Formula  Functional  Remark  Result
hexagonal WN (10-10)/spinel Co3O4 (100), lattice match 2  r²SCAN+rVV10  this method failed a lab check: work of separation  interface separation energy 2.44 J m-2
P4/nmm LaOCl(001) on R-3m TlSbTe2(10-14)  r²SCAN+rVV10  -  interface separation energy 0.266 J m-2; shortest nearest-neighbor distance across the interface 3.40 Å; potential step due to the interface dipole -0.0418 eV
tetragonal CaO2 (001)/orthorhombic Ca2SnO4 (101)  r²SCAN+rVV10  -  interface separation energy 0.812 J m-2; shortest nearest-neighbor distance across the interface 2.29 Å; potential step due to the interface dipole 0.371 eV
tetragonal Sn (101)/cubic LaB6 (111)  r²SCAN+rVV10  -  interface separation energy 0.981 J m-2; shortest nearest-neighbor distance across the interface 2.41 Å; contact potential difference V_CPD 0.167 eV